Computed values

- Lu2GaAlO6 [Cm]: PBEsol mean distance from the Lu site to its first shell of neighbours 2.191 Å